First-principles data

* C2H4 adsorbed on bare InP(110), coverage 0.68 per nm², intact: ωB97M-V//r2SCAN+rVV10 (remark: the same calculation in r2SCAN+rVV10 missed its lab check) binding energy to the surface (negative if bound) -0.62 eV
* AlN(10-10), with one OH on each top Al and one H on each top N, etch step *Al + *OH + HBr(g) → *Al-Br + H2O(g) (HBr turning OH into H2O), 0.93 nm² cell: r2SCAN+rVV10 (remark: the saddle covers only a later part of the step; the surface is metastable, as it has a lower form) zero-point correction to the activation barrier (from the start of the path) 0.02 eV, ZPE correction to the transition-state energy relative to the separated reactants 0.15 eV